Simulation summary

PBE+D2 run on 6H-SiC in P63mc (remark: doubtful: it includes the strain energy of another functional's geometry) finished: E_f = -0.29 eV/atom; vs experiment: formation enthalpy -65.2 kJ/mol (6H, 298 K)
r²SCAN run on Zn₃In₂Te₆ in P3m1, #156 (remark: doubtful: it includes the strain energy of another functional's geometry) finished: E_f = -0.45 eV/atom
PBE run on Ag₂Sc₂TeSe₃ in Fmm2, #42 finished: E_f = -0.89 eV/atom
SCAN run on YNbO4 in P-4m2 (remark: doubtful: it includes the strain energy of another functional's geometry) finished: E_f = -3.22 eV/atom
PET-MAD-S 1.6 (machine-learned potential) run on TaBGe₂ in R3m, #160 finished: E_f = 0.27 eV/atom
PBEsol run on TaTi3Si3Ge in Pm finished: E_f = -0.50 eV/atom
PET-MAD-S 1.6 (machine-learned potential) run on Mg₅Cd₃S₈ in Cmm2, #35 finished: E_f = -1.36 eV/atom
PET-OMAD-S (machine-learned potential) run on GeSi13 in R3 finished: E_f = 0.00 eV/atom
r²SCAN run on SnGe7Si4 in Cm (remark: doubtful: it includes the strain energy of another functional's geometry) finished: E_f = 0.06 eV/atom
PBE run on Hf₃ZrSSe₇, 2D sheet (remark: doubtful: it includes the strain energy of another functional's geometry) finished: E_f = -1.41 eV/atom
PW91 run on Mg₂GeSiN₄ in P2₁, #4 (remark: doubtful: it includes the strain energy of another functional's geometry) finished: E_f = -0.87 eV/atom
PBE run on TiPtS₄ in P3m1, #156 (remark: doubtful: it includes the strain energy of another functional's geometry) finished: E_f = -0.79 eV/atom
MACE-MPA-0 (machine-learned potential) run on Ge₁₁C in P3m1, #156 finished: E_f = 0.22 eV/atom
PBE run on CaCo₂Si₃ in P6/mmm, #191 finished: E_f = -0.46 eV/atom
PBEsol run on CdTaSbO₆ in F-43m, #216 finished: E_f = -1.77 eV/atom
MACE-MPA-0 (machine-learned potential) run on SiCu3 in Pm-3m finished: E_f = -0.05 eV/atom; vs experiment: SiCu3 (phase not stated): formation enthalpy -13.6 kJ/mol
LDA run on MnFeNi6 in P4/mmm finished: E_f = -0.06 eV/atom
LDA run on CsBa₂PBr₂ in P-6m2, #187 finished: E_f = -1.75 eV/atom
LAK run on TiWN in Cm, #8 (remark: doubtful: it includes the strain energy of another functional's geometry) finished: E_f = -0.82 eV/atom
PBE run on Li₄Nd₆Mn₁₂Pd in Im-3m, #229 finished: E_f = 0.27 eV/atom
optB88-vdW run on TiMoN2 in R-3m (remark: doubtful: it includes the strain energy of another functional's geometry) finished: E_f = -1.36 eV/atom
PBE run on CaZrNi10 in P6/mmm finished: E_f = -0.20 eV/atom
r²SCAN run on WTiO₄ in Pmn2₁, #31 finished: E_f = -2.64 eV/atom
r2SCAN+D3(BJ) run on Ag3Bi2SbS6 in P-3m1 (remark: doubtful: it includes the strain energy of another functional's geometry) finished: E_f = -0.33 eV/atom